We ran r2SCAN+SOC on Au2InSnBiSb (P-4m2) and found that its computed electronic band gap is 0.00 eV.
When intermetallic Pd<sub>5</sub>In<sub>7</sub> (#107) is calculated with HSE06, the N(E) within ~0.4 eV of E<sub>F</sub> is 0.301 states/eV per atom.
When chalcopyrite beryllium silicon nitride (#122) (+1.5% isotropic strain within the (100) plane) is calculated with optB86b-vdW, the computed electronic band gap is 3.54 eV.
We ran PBEsol on gold chromium oxide (AuCrO<sub>2</sub>) (#63) and found that its net magnetic moment μ is 0.00 μB/atom.